First-principles data

[r²SCAN] non-crystalline In–Ga–Zn oxide with [In]:[Ga]:[Zn] = 4:2:3, O atom (bonded to 1 In, 1 Ga and 1 Zn; 2.97 Å from the defect) at an O vacancy holding one H (charge +1; as H on metal; the missing O was bonded to 1 In, 1 Ga and 1 Zn; nearest metals Ga at 1.9 Å, Zn at 2.3 Å, In at 2.6 Å, Zn at 3.0 Å and In at 3.5 Å) (remark: not checked against measurements; a learned potential made the glass; without the cell's charged background, about 0.2 eV higher per unit of positive charge; with the core hole its sign may differ): initial-state O 1s core-level shift (CLS) from the mean O binding energy in the defect-free film = 0.00 eV, initial-state oxygen 1s core-electron binding energy minus that of the same atom without the defect = 0.09 eV